* Z phase (NbCrN), -1.5% (001) biaxial strain: r2SCAN theoretical band gap 0.0 eV
* ordered Cd<sub>0.2</sub>Zn<sub>0.8</sub>Se [I-4m2, #119], -2.4% (001) biaxial strain: Stillinger-Weber (force field) energy relative to the unstrained cell 8.340 meV/atom, mean in-plane stress, positive in tension -2.316 GPa
* Al2AsSb [P3m1], +1.5% uniaxial strain along [1-100]: PBE0 theoretical smallest direct gap 1.335 eV
* CdZnNb<sub>2</sub>S<sub>7</sub> [C2, #5], -1.5% (001) biaxial strain: PBEsol lattice constant a 7.349 Å, lattice constant b 10.60 Å, lattice constant c 6.503 Å, density 3.890 g/cm³, mean distance to the nearest neighbour 2.287 Å, shortest distance from S to its first shell of neighbours 2.198 Å
* ordered In<sub>0.5</sub>Ga<sub>0.5</sub>S [Pm, #6]: PBE+D3(BJ) bulk modulus 32 GPa
* AlB<sub>7</sub>N<sub>8</sub> [Cmm2, #35], [100] axis strained uniaxially by -1.5%: MACE-MPA-0+D3(BJ) (machine-learned potential) (remark: doubtful: it relaxed to a cell whose proportions differ from the given one's by over 8%) energy relative to the unstrained cell 3.624 meV/atom, uniaxial stress, positive in tension -7.468 GPa
* GeSe, sheet, biaxial in-plane strain ε = -1.5%: PBEsol ionization energy 4.0 eV
* MnP-type PtGe [Pnma, #62]: PBE density of states within about 0.4 eV of the Fermi level 0.289 states/eV per atom
* Co8SiN [P-42m]: PET-OMat-S (machine-learned potential) energy of formation 0.3 eV/atom
* B1 CsH: GW (G₀W₀@PBE) theoretical smallest direct gap 4.221 eV; vs experimental value: band gap = 4.4 eV (at zero pressure)
* Tl3NbSe4 [I-43m], +1% biaxial strain in the (110) plane: SevenNet-0 (machine-learned potential) energy relative to the unstrained cell 0.095 meV/atom, mean in-plane stress, positive in tension 0.055 GPa
* La<sub>2</sub>Ag<sub>4</sub>ZnGa [R-3m, #166]: PET-MAD-S 1.6 (machine-learned potential) elastic constant C11 50.23 GPa, elastic constant C12 76.05 GPa, elastic constant C13 59.65 GPa, elastic constant C33 102.5 GPa, elastic constant C44 -3.84 GPa
* TiSi<sub>2</sub>C<sub>3</sub> [I-4m2, #119], -1% (001) biaxial strain: r2SCAN volume 11 Å³/atom
* tetragonal TmNi₄As₂ [P4₂/mnm, No. 136]: PBE lattice constant a 7.189 Å, lattice constant c 3.774 Å
* A15 Cr<sub>3</sub>Si, -2.4% (111) biaxial strain: PET-OMAD-S (machine-learned potential) energy relative to the unstrained cell 20.44 meV/atom, mean in-plane stress, positive in tension -12.90 GPa
* Be3La2P4 [P-6m2], -0.75% biaxial strain in the (0001) plane: PBE+D3 (remark: doubtful; without LO-TO splitting) top optical phonon 689 cm-1
* Ru<sub>5</sub>Rh [Pmm2, #25], +2% (001) biaxial strain: PBE longest distance from Ru to its first shell of neighbours 2.777 Å, strain normal to the (001) plane -1.167 %
* ordered CdS<sub>0.5</sub>Se<sub>0.5</sub> [P4/mmm, #123]: PBE elastic constant C44 29.41 GPa
* GdScO3 [Pnma], +1.5% uniaxial strain along [100]: rigid-ion Morse (force field) energy relative to the unstrained cell 2.117 meV/atom, uniaxial stress, positive in tension 3.557 GPa
* monoclinic Ge₄SSeTe₂ [C2/m, #12]: LDA volume 22 Å³/atom
* MnI2 [P-3m1], at 8 GPa: r2SCAN (remark: not the ground state) net moment 1.7 μB/atom
* ZrTi3O8 [P2/m], +3% biaxial strain in the (100) plane: PET-OMAD-S (machine-learned potential) energy relative to the unstrained cell 17.76 meV/atom, mean in-plane stress, positive in tension 8.844 GPa
* ReO3-type TiF<sub>3</sub>: PW91 density of states within about 0.4 eV of the Fermi level 0.537 states/eV per atom, spin polarisation near the Fermi level 89.09 %, largest spin moment on one atom 0.939 μB
* ZnSnAl<sub>4</sub>O<sub>8</sub> [C2/m, #12]: SevenNet-l3i5 (machine-learned potential) volume 11 Å³/atom